We ran PBE0-D3(BJ) on gaseous HfF4(PMe3) and found that its permanent dipole moment is 6.45 D, its HOMO eigenvalue is -7.85 eV, its calculated energy difference between the LUMO and the HOMO is 7.33 eV, its zero-point energy (ZPE) is 320.5 kJ/mol, its standard molar entropy at 298 K is 500 J/(mol K) and its harmonic wavenumber of the strongest infrared band is 616 cm-1. We ran optB88-vdW//r2SCAN+rVV10 on the reaction Hf(NEtMe)4 → C12H31HfN4* + H* (by C-H scission; Hf(NEtMe)4 = tetrakis(ethylmethylamido)hafnium) at a full inhibitor layer of bis(dimethylamino)dimethylsilane (bound by SiMe2(NMe2)2 → SiC4H12N* + C2H6N*; 1.3 per nm²) on W (110), bare (1.48 nm² surface unit cell) (remark: not checked against measurements; a product has no bond to the surface, and might desorb) and found that its final-state energy with products adsorbed, relative to reactants at infinite separation is -0.12 eV. We ran rev-vdW-DF2 on W in place of one Mo atom 4.4 Å below the Mo(110) surface (remark: this method missed its lab check on pure metals) and found that its E$_f$(W_Mo) with respect to solid W and Mo is 0.00 eV. When Mn on Al's site in wurtzite AlN (P63mc) (neutral, 4 unpaired electrons, 1e20 defects/cm³) is calculated with r2SCAN + T-matrix and Boltzmann transport (remark: this method missed its lab check; leaves out scattering by the defect's spin or reorientation), the average mass-only phonon-defect scattering rate at 2 THz is 0.13 ns⁻¹, the average mass-only phonon-defect scattering rate at 3 THz is 0.81 ns⁻¹, the average mass-only phonon-defect scattering rate at 4 THz is 3.4 ns⁻¹, the average mass-only phonon-defect scattering rate at 6 THz is 49 ns⁻¹, the average mass-only phonon-defect scattering rate at 8 THz is 52 ns⁻¹ and the average mass-only phonon-defect scattering rate at 12 THz is 40 ns⁻¹. When the reaction SiClBr$_2$(g) + e⁻ → SiBr$_2$(g) + Cl⁻(g) is calculated with B2GP-PLYP-D3(BJ)//ωB97X-D3(BJ) (remark: not checked against measurements), the 0 K thermochemical threshold energy is -0.65 eV. We ran r2SCAN on PBEsol geometries on silicon replacing silver at the pure edge (1/2)⟨110⟩ dislocation in cubic metallic silver (#225) (b = 1/2⟨110⟩, line direction ⟨112⟩, slip plane (111), defect spacing of 9.9 Å along the line) (remark: this method missed its lab check) and found that its dislocation binding energy E$_b$ (E$_b$ > 0 means attraction) is 0.24 eV. When the gas-phase dissociation Ge(O)Me → GeMe + O is calculated with B2GP-PLYP-D3(BJ)//ωB97X-D3(BJ) (remark: not checked against measurements), the bond dissociation energy at 0 K is 4.63 eV. When the 30° Shockley partial dislocation in cubic germanium (#227) (Burgers vector 1/6⟨112⟩, line along ⟨110⟩, glide plane (111), core structure: glide set, with its core atoms paired along the line, dipole array with cores 19 Å apart) is calculated with r²SCAN (remark: not checked against measurements), the E$_c$ at r$_0$ = b is 0.079 eV/Å, the E$_{core}$ + E$_{el}$ + E$_{SF}$ per unit length of dislocation is 0.386 eV/Å, the Kb²/4π is 0.150 eV/Å and the dislocation formation volume per unit length is 1.9 Å³/Å. We ran r²SCAN on an O atom (bonded to 2 In, 1 Ga and 1 Zn; 2.42 Å from the defect) at an O vacancy holding two H (charge +2; as one H on metal and a hydroxyl; the missing O was bonded to 3 In and 1 Zn; nearest metals In at 2.0 Å, Zn at 2.1 Å, In at 2.3 Å, In at 2.7 Å and Ga at 3.1 Å) in amorphous mixed oxide of indium, gallium and zinc in the atomic proportions 4:2:3 (remark: such values missed their lab check; a learned potential made the glass) and found that its ¹⁷O quadrupole coupling C_Q (eQV_zz/h) is -2.50 MHz and its quadrupolar asymmetry parameter η$_Q$ is 0.66. We ran LAK on r2SCAN geometries on an O vacancy (charge +1; the missing O was bonded to 2 In, 1 Ga and 1 Zn; nearest metals In at 2.1 Å, Zn at 2.3 Å, In at 2.6 Å, In at 3.2 Å and Ga at 3.2 Å) in amorphous mixed oxide of indium, gallium and zinc in the atomic proportions 5:1:3 (remark: not checked against measurements; a learned potential made the glass; it may ionize in a larger cell; this form is never the stable one in HSE06) and found that its standard deviation σ of the entire In, Ga and H hyperfine pattern in ESR is 425.2 mT, its overall ESR hyperfine broadening from In, Ga and H nuclei (standard deviation σ, single dominant nucleus excluded) is 21.0 mT and its spin participation number divided by the number of atoms in the cell (N ≈ 170) is 0.041. When a surface Ti atom (bonded to 5 O, and to F of the adsorbate; 0.7 Å below the adsorbate-free surface's top heavy atom; one of 2 alike) beside reacted MoF6 (split into F5Mo (on O and Ti) and F (on Ti)) on clean (101)-oriented anatase-type TiO$_2$ surface (surface coverage 0.86 nm⁻²) is calculated with PBEsol ΔSCF on r2SCAN+rVV10 geometries (remark: its lab check passed, but had no case like this; its calibration, in a metal, may not carry over; other products may be lower; less sure for a transition metal in a compound), the titanium 2p3/2 ionisation energy referred to the adsorbate-free surface's vacuum level after calibration against a single measured line is 462.95 eV. We ran HSE06 on r2SCAN+rVV10 geometries on an antipolar o-ZrO$_2$ (100) film (Pbca, freestanding, 6 cation layers thick) (indexed to lattice parameters 10.1, 5.3 and 5.1 Å, clean slab with relaxed in-plane lattice vectors, areas of the bulk-truncated slab) (remark: this method missed its lab check; the k-mesh can miss a band edge) and found that its depth of the bulk valence band maximum below the average of the two surface vacuum levels is 8.64 eV. When F at the coherent interface of Ir(111) with Ru(0001) (one solute atom per 0.77 nm², matched at 1:1 surface cells, rotated by 0°, Ru strained by 0.5% and 0.5%) is calculated with PBEsol (remark: the same calculation in r2SCAN missed its lab check; an idealized interface, with no sites tried inside the Ru; the conductor would break within itself first), the Rice-Wang strengthening energy per solute atom (positive = strengthening, negative = embrittling), solute remaining on the Ir surface is -4.18 eV. We ran CCSD(T)//ωB97X-D3(BJ) on the formation of the PCl$_2$⁺/Cl⁻ ion pair in electron collisions with free PCl$_3$ molecules (remark: not checked against measurements) and found that its 0 K thermochemical threshold energy is 8.29 eV. We ran r2SCAN+rVV10 on the etch step (*N)2(*NH)SiF + HF(g) + H2O(g) → (*N)2SiF2···*NH2 + H2O(g) (HF adding across the Si-N back bond (to *NH), with H2O as the proton's relay) on β-Si3N4(0001) with 6.0 F and 6.0 NH per nm² (1.50 nm² cell) and found that its Si-F distance at the transition state (a bond that the reaction forms) is 1.76 Å, its O-H distance at the transition state (a bond that the reaction forms) is 0.99 Å, its N-H distance at the transition state (a bond that the reaction forms) is 1.48 Å, its fluorine–hydrogen separation in the transition state for the bond that breaks is 1.71 Å, its oxygen–hydrogen separation in the transition state for the bond that breaks is 1.12 Å and its TS imaginary frequency (lower bound) is 401 cm-1. We ran transition-state theory on optB88-vdW//r2SCAN+rVV10 on the reaction OH* + phenol → OPh* + H2O on amorphous SiO$_2$ with 4.1 OH per 100 Å² of surface (lateral cell area 1.45 nm², under 10 Pa of gas) (remark: r2SCAN+rVV10 missed its lab check on sticking probabilities; one patch of a glass that a learned potential made; the adsorbed and transition states count from slightly different forms of the surface; the slab has a lower form) and found that its activation energy for reaction out of the adsorbed state from the Arrhenius equation at 250 °C is 1.41 eV and its log10[k(250 °C)/s⁻¹] for the adsorbed precursor state reacting is -0.4. When phosphorus substituted for nickel at the (101) twin boundary in MnP-structured NiSi (GB solute coverage = 0.99 atoms nm⁻²) is calculated with RPBE (remark: not checked against measurements; a lower structure may exist), the E$_{seg}$ at the most stable site vs. the same site type in bulk NiSi (negative if bound) is -1.64 eV. When a Si dangling bond (backed by two Si and one O) near the interface of Al2O3 on Si(001) (0.6 Å into the Si from interface 2, the lower (001) face of Si against Al2O3, total charge 0, reaction: Si• + H2O → Si-OH + H) is calculated with RPBE (remark: one path at one site in one model; a route with other bond changes is lower; the released atom ends up bonded, not free; not checked against measurements), the transition-state energy relative to the isolated neutral dangling bond and gas-phase H$_2$O is 1.09 eV. When the gas-phase reaction CoBr2 + H2 → CoHBr + HBr is calculated with transition-state theory on ωB97M-V//PBE0-D3(BJ) (remark: not checked against measurements; the saddle lies below the separated products; oxidative addition wasn't searched), the log10(k′/s⁻¹), with k′ the pseudo-first-order rate constant at 100 Pa co-reactant and 200 °C is -9.4, the log10(k′/s⁻¹), with k′ the pseudo-first-order rate constant at 100 Pa co-reactant and 300 °C is -6.7 and the log10(k′/s⁻¹), with k′ the pseudo-first-order rate constant at 100 Pa co-reactant and 400 °C is -4.8. When an arsenic-for-aluminum substitution (As$_{Al}$) in alpha-aluminium trifluoride is calculated with r²SCAN, the As–F nearest-neighbour bond length for charge +2 is 1.73 Å, the off-center displacement of As (charge state +2) is 0.00 Å, the As–F nearest-neighbour bond length for charge 0 is 2.01 Å, the off-center displacement of As (charge state 0) is 0.01 Å, the As–F nearest-neighbour bond length for charge -1 is 2.05 Å and the off-center displacement of As (charge state -1) is 0.02 Å. We ran r2SCAN+rVV10//rev-vdW-DF2 on the reaction Al(CH3CH(CH2)CH3)2(CH2CHCH2)* → Al(CH3CH(CH2)CH3)2* + CH2CHCH2* on Al/Ni-terminated NiAl(110) (remark: the same calculation in rev-vdW-DF2 missed its lab check) and found that its E$_{TS}$ − E$_{IS}$, with the adsorbed reactant as initial state is 0.16 eV and its E$_{TS}$ − E(gas-phase reactant) is -1.68 eV. When an In atom (bonded to 4 O; 3.56 Å from the defect) at an O vacancy holding one H (charge -1; as H on metal; the missing O was bonded to 3 In and 1 Ga; nearest metals In at 1.7 Å, Ga at 2.2 Å, In at 2.2 Å, Ga at 2.5 Å and Ga at 3.5 Å) in amorphous indium gallium oxide with an atomic In:Ga ratio of 2:1 is calculated with r²SCAN (remark: such values missed their lab check, which had only other elements; a learned potential made the glass; metals trap two of the electrons, and in HSE06 such forms are almost never as stable as charge +1), the ¹¹⁵In quadrupolar coupling constant C_Q is 93 MHz and the quadrupolar asymmetry parameter η$_Q$ is 0.87. When a vertical heterostructure of one HfSe$_2$ monolayer on one polar α-In$_2$Se$_3$-type In$_2$S$_3$ monolayer (commensurate 1×1 on 1×1 cell with the polar layer strained, its dipole moment away from HfSe$_2$, contact on its octahedrally coordinated side) is calculated with rev-vdW-DF2 with spin-orbit coupling (remark: not checked against measurements; rough, as the gap is nearly or fully closed), the energy of the valence band top at the Gamma point measured from the vacuum level above is -5.486 eV, the proportion of the valence-band-edge state localised in layer 1 from the bottom is 90 %, the proportion of the valence-band-edge state localised in layer 2 from the bottom is 10 %, the conduction band minimum at Γ relative to the top vacuum level is -5.483 eV, the fraction of the CBM probability density in layer 1 from the bottom is 0.00 % and the fraction of the CBM probability density in layer 2 from the bottom is 100 %. We ran LAK on r2SCAN geometries on an O atom (bonded to 1 In, 1 Ga and 1 Zn; 3.63 Å from the defect) at an O vacancy (charge 0; the missing O was bonded to 2 In and 2 Zn; nearest metals In at 1.4 Å, Zn at 1.8 Å, In at 2.4 Å, Zn at 2.8 Å and In at 3.8 Å) in amorphous InGaZnO4 (remark: such values missed their lab check; a learned potential made the glass) and found that its ¹⁷O quadrupole coupling C_Q (eQV_zz/h) is 4.55 MHz. When an isolated pair of neutral Ga and Ge atoms (lowest electronic state found) is calculated with scalar-relativistic r2SCAN, the energy of the highest occupied orbital at an internuclear distance of 0.25 Å is -1.10 eV, the energy of the highest occupied orbital at an internuclear distance of 0.3 Å is -1.09 eV, the energy of the highest occupied orbital at an internuclear distance of 0.35 Å is -5.22 eV, the energy of the highest occupied orbital at an internuclear distance of 0.4 Å is -4.06 eV, the energy of the highest occupied orbital at an internuclear distance of 0.45 Å is -4.05 eV and the energy of the highest occupied orbital at an internuclear distance of 0.5 Å is -2.79 eV. We ran ωB97X-D3(BJ) on gaseous W(vinyl)Cl5⁺ (doublet, rearranged, cation of: pentachloro(vinyl)tungsten) and found that its zero-point energy is 1.366 eV. When the 18 O atoms (those within 4 Å of the defect) at an O vacancy holding one H (charge -1; as H on metal; the missing O was bonded to 1 Ga and 2 Zn; nearest metals Zn at 1.6 Å, Ga at 1.6 Å, Zn at 2.2 Å, Zn at 2.6 Å and In at 3.3 Å) in amorphous mixed oxide of indium, gallium and zinc in the atomic proportions 2:1:1 is calculated with r²SCAN (remark: not checked against measurements; a learned potential made the glass; the structure isn't a minimum in HSE06; it may ionize in a larger cell; metals trap two of the electrons, and in HSE06 such forms are almost never as stable as charge +1; without the cell's charged background, about 0.2 eV higher per unit of positive charge), the site-averaged initial-state O 1s CLBE shift relative to the same sites without the defect is -0.11 eV. We ran r²SCAN on the (111) CTB in cubic zinc monosulfide (#216) (rotation twin, electron density of 10×10²⁰ /cm³ in the conduction band) (remark: not checked against measurements) and found that its fault energy per unit area is 10.7 mJ/m². When gaseous Co(CH3O)(CO)2 is calculated with ωB97M-V//ωB97X-D3(BJ), the spin multiplicity M of the ground electronic state is 3. We ran ωB97M-V//ωB97X-D3(BJ) on the CF$_2$OH⁻ + F dissociation channel of electron attachment to an isolated CF$_3$OH molecule (parent molecule: trifluoromethanol) (remark: not checked against measurements) and found that its 0 K thermochemical threshold energy is 4.10 eV. We ran optB88-vdW//rev-vdW-DF2 on the reaction CH3NH2* → CH2NH2* + H* on Hf/N-terminated HfN(100) (remark: the same calculation in rev-vdW-DF2 missed its lab check; the program warned about an electronic state) and found that its E$_{TS}$ − E$_{IS}$, with the adsorbed reactant as initial state is 1.41 eV and its E$_{TS}$ − E(gas-phase reactant) is 0.14 eV. When the gas-phase dissociative ionization e⁻ + SiEtF → SiEt + F⁺ + 2 e⁻ is calculated with B2GP-PLYP-D3(BJ)//ωB97X-D3(BJ) (remark: not checked against measurements), the 0 K thermochemical threshold energy is 23.61 eV.